| crystal | symmetry | case | method | remark | work function [eV] | experiment |
|---|---|---|---|---|---|---|
| D022 VNi₃ (100) surface | - | 5.3-Å-thick slab | DFT (PBE) | - | 4.64 | - |
| ordered GeS₁.₅Se₀.₅ | - | phosphorus atom occupying a sulfur lattice site (site 1 of 3) in a sheet, doped with 16.7% phosphorus | r2SCAN meta-GGA | doubtful | 6.01 | - |
| Ni₃Al₄ (001) surface | C2/m | 4.6-Å-thick slab | DFT (PBEsol) | - | 4.21 | - |
| ZrN (10-10) surface | P6₃/mmc | 5.5-Å-thick slab | r2SCAN meta-GGA | - | 3.87 | ZrN (Fm-3m): work function = 3.9 eV |
| ordered W₀.₅Mo₀.₅ (001) surface | Imma | 4.4-Å-thick slab | DFT (PBE) | - | 4.47 | - |
| trigonal Te (0001) surface | - | 10.0-Å-thick slab | BLYP | - | 4.19 | Te (P3121): work function = 5 eV (photoelectric) |
| Au | - | thin film exposing the (111) face, thickness ~7 Å, Pt replacing the outermost Au atoms | DFT (PBE) | doubtful | 5.87 | - |
| CoNiB₂ (110) surface | Amm2 | 6.2-Å-thick slab | DFT (PBE) | - | 5.34 | - |
| RuAsP | Pmn21 | (100) surface, 5.8 Å film | DFT (PBEsol) | - | 4.71 | - |
| LaYAl6 | P-6m2 | (11-20) surface, 16.1 Å film | r2SCAN meta-GGA | - | 3.66 | - |
| MnCo₂ (0001) surface | P-3m1 | 6.0-Å-thick slab | DFT (PBE) | doubtful | 4.48 | - |
| Sn₃H | - | freestanding sheet, outermost H replaced by Br | HSE06+D3(BJ) | - | 6.02 | - |
| Ti₂MnCo (110) surface | P4/mmm | 6.2-Å-thick slab | DFT (PBE) | doubtful | 4.30 | - |
| CoNiSi₄ (001) surface | C2/m | 12.9-Å-thick slab | DFT (PBEsol) | - | 5.06 | - |
| HfSSe | - | iodine atom occupying a sulfur lattice site in a sheet, doped with 14.3% iodine | DFT (PBEsol) | doubtful | 4.76 | - |
| Heusler LiPd₂Ge (110) surface | - | 6.4-Å-thick slab | WC | - | 4.07 | - |
| ordered NiGe₀.₅Si₀.₅ (100) surface | P2₁ | 9.2-Å-thick slab | r2SCAN meta-GGA | - | 4.70 | - |
| Pt₄Pd (100) surface | C2/m | 12.0-Å-thick slab | DFT (PBEsol) | - | 5.62 | - |
| NbWSe4 | Cm | sheet, 1 layer | r2SCAN+D3(BJ) | - | 5.49 | - |
| HfZr2Ni3Al3 | Amm2 | (010) surface, 17.7 Å film | DFT (PBE) | - | 3.69 | - |
| NiCuAl (110) surface | F-43m | 5.9-Å-thick slab | DFT (PBE) | - | 4.43 | - |
| IrSbS (100) surface | Pmn2₁ | 9.6-Å-thick slab | DFT (PBE) | - | 5.02 | - |
| monoclinic CoSb2 | P21/c | (001) surface, 11.7 Å film | DFT (PBE) | - | 4.48 | - |
| TaNbP4 | Cm | (010) surface, 8.1 Å film | DFT (PBEsol) | - | 4.50 | - |